Computed values

According to hybrid DFT (HSE06), the (11-20) surface of Ga3PAsSb (P3m1) (8.2 Å film) has a CBM depth below vacuum of 3.70 eV.
At the DFT-PBEsol level, a nanosheet of GeSc$_{2}$Te$_{4}$ shows a CBM depth below vacuum of 4.55 eV.
According to hybrid DFT (HSE06), a nanosheet of monoclinic InSb$_{3}$Se$_{2}$Te$_{4}$ (Pm) (1L nanosheet) (remark: doubtful) has a CBM depth below vacuum of 4.36 eV.
At the r2SCAN+D3(BJ) level, a sheet of CdGeI6 (P312) (4 layers) shows a CBM depth below vacuum of 6.10 eV.
At the DFT (LDA) level, monoclinic lead metagermanate(001) (C2/m) (13.4 Å thick film) shows a CBM depth below vacuum of 4.48 eV.
At the HSE06@PBE level, a slab model of the (0001) surface of gallium oxide (approximately 9 Å thick) shows a CBM depth below vacuum of 3.86 eV.
At the HSE06+D3(BJ)-ATM level, CuPt-ordered In$_{0.5}$Ga$_{0.5}$Sb(11-20) (11.4 Å thick film) shows a CBM depth below vacuum of 3.87 eV.
At the vdW-DF-C09 level, orthorhombic-I hafnium oxide(001) (15.1 Å thick film) shows a CBM depth below vacuum of 3.88 eV. When HfO2 (phase not stated) is measured, the electron affinity is 2.5 eV.
According to hybrid DFT (HSE06), a nanosheet of rhombohedral scandium(III) telluride (R-3m) (layer count 2) has a CBM depth below vacuum of 4.56 eV.
At the hybrid DFT (HSE06) level, rhombohedral ordered Sn$_{0.5}$Ge$_{0.25}$Si$_{0.25}$(11-20) (R3m) (6.4 Å slab, dangling bonds saturated with H) shows a CBM depth below vacuum of 3.18 eV.
At the LDA+U level, the (001) surface of TiO2-II (Pbcn) (7.3 Å film) shows a CBM depth below vacuum of 4.28 eV. In the lab, TiO2 (phase not stated) shows an electron affinity of 3.9 eV.
According to DFT (r2SCAN), trigonal LaY$_{3}$O$_{6}$(11-20) (P3m1) (3.7 Å thick film) has a CBM depth below vacuum of 1.33 eV.